DFT results

Na2Ba2Ir2O9 (P-3m1); DFT (r2SCAN); magnetic moment 0.0 Bohr magnetons per atom
Na2CuFeO4 (P21/m); r2SCAN+U; magnetic moment 0.0 Bohr magnetons per atom
Sr2C2S (Cmme); DFT (r2SCAN); magnetic moment 0.0 Bohr magnetons per atom
Mn3CP (I4/mcm); DFT (r2SCAN); magnetic moment 0.3 Bohr magnetons per atom
PbBr3 (Pm-3m); r2SCAN+rVV10; magnetic moment 0.0 Bohr magnetons per atom
Cs4RaNp3O12 (cesium radium neptunium oxide) (Amm2); r2SCAN+rVV10; magnetic moment 0.0 Bohr magnetons per atom
Ba8PdTe5O24 (P21/m); DFT (r2SCAN) (remark: the magnetic order is undecided); magnetic moment 0.0 Bohr magnetons per atom
K2FeF5 (potassium iron fluoride) (P4/mmm); r2SCAN+U; magnetic moment 0.0 Bohr magnetons per atom
Ir2CoSi (iridium cobalt silicide) (Pnma); DFT (r2SCAN); magnetic moment 0.0 Bohr magnetons per atom
EuBeTaO5 (europium beryllium tantalum oxide) (C2/c); DFT (r2SCAN) (remark: the magnetic order is undecided); magnetic moment 0.8 Bohr magnetons per atom
Ca2LaBiO6 (calcium lanthanum bismuth oxide) (P21); DFT-PBE; magnetic moment 0.0 Bohr magnetons per atom
CuFe2O4 (copper iron oxide) (I-4); DFT (r2SCAN); magnetic moment 0.1 Bohr magnetons per atom [observed: CuFe2O4 (inverse spinel, Fd-3m): saturation moment per atom = 0.186 μB]
TaV2W2 intermetallic (I4/mmm); DFT (r2SCAN); magnetic moment 0.0 Bohr magnetons per atom
BiCuO3 (R3c); DFT (r2SCAN); magnetic moment 0.0 Bohr magnetons per atom
Ho3Cu4Sn4 (C2/m); DFT (r2SCAN) (remark: 4f moments left out); magnetic moment 0.0 Bohr magnetons per atom
VW4C5 (vanadium tungsten carbide) (P-6m2); DFT (r2SCAN); magnetic moment 0.0 Bohr magnetons per atom